First-principles data

With HSE06 ΔSCF on r²SCAN+rVV10 geometries, we obtain for an O atom (in C3H7O; bonded to C, and to Si of the surface; accepting an H bond from O) of reacted iPrOH (split into C3H7O (on Si) and H (on O)) on dried amorphous SiO2, with strained, exposed Si and 1.4 free OH per nm² (coverage 0.69 per nm²) (remark: its lab check passed, but had no case like this; one small patch, and a learned potential made the glass; the surface is metastable, as it has a lower form; other products may be lower) a core-level O 1s binding energy (from the vacuum level of the adsorbate-free surface, calibrated to one measured line) of 538.22 eV and a core-level O 1s binding-energy shift (relative to the substrate's own line) of 0.06 eV.
Calculations on an O atom (in CHO2; bonded to C; accepting 3 H bonds from O) of reacted HCOOH (split into CHO2 (on Hf) and H (on O)) on hydroxylated m-HfO₂(-111) with 2.3 terminal OH, 2.3 bridging OH and 2.3 H₂O per nm² (at a coverage of 0.76/nm²) with HSE06 ΔSCF on r²SCAN+rVV10 geometries (remark: its lab check passed, but had no case like this; other products may be lower) yield a core-level O 1s binding energy (from the vacuum level of the adsorbate-free surface, calibrated to one measured line) of 536.86 eV and a core-level O 1s binding-energy shift (relative to the substrate's own line) of 2.13 eV.
With r²SCAN ΔSCF on r²SCAN+rVV10 geometries, we obtain for a surface O atom (bonded to H and Al, and to Ta of the adsorbate; donating 2 H bonds to O; 0.4 Å above the adsorbate-free surface's top heavy atom) beside intact adsorbed TaF5 on hydroxylated α-Al₂O₃(0001) termination with 15.3 μ-OH/nm² (at a coverage of 0.73/nm²) (remark: its lab check passed, but had no case like this; a bond of the surface opens) a core-level O 1s binding energy (from the vacuum level of the adsorbate-free surface, calibrated to one measured line) of 536.49 eV, a core-level O 1s binding-energy shift (relative to the substrate's own line) of 2.24 eV, an initial-state part of the O 1s shift (relative to the substrate's own line) of 2.00 eV and a final-state (screening) part of the O 1s shift (relative to the substrate's own line) of 0.24 eV.